At the GGA-PBEsol level, MgZnSi<sub>2</sub>O<sub>6</sub> (space group #8) (+2% strain applied along the [010] axis) shows a cell parameter a of 12.60 Å, a lattice parameter b of 2.956 Å, a unit cell dimension c of 5.601 Å, a volumetric mass density of 3.915 g/cm³, an average nearest-neighbor distance ⟨d<sub>NN</sub>⟩ of 1.711 Å and a d<sub>min</sub>(Si–first shell) of 1.603 Å.
According to GGA-PBEsol, TiSiC<sub>2</sub> (space group #160) has a cell parameter a of 3.169 Å, a unit cell dimension c of 15.99 Å, a volumetric mass density of 3.583 g/cm³ and an average nearest-neighbor distance ⟨d<sub>NN</sub>⟩ of 1.927 Å.